With AM05, we obtain for Nb2V3Ru in Cmmm (remark: doubtful: it includes the strain energy of another functional's geometry) a formation energy referenced to the Cmmm phases of Nb<sub>5</sub>Ru and V<sub>5</sub>Ru of 55.82 meV per atom.